- rubidium osmium fluoride RbOsF₆ in R-3m: MGGAC (remark: doubtful) average electron effective mass 6.74 mₑ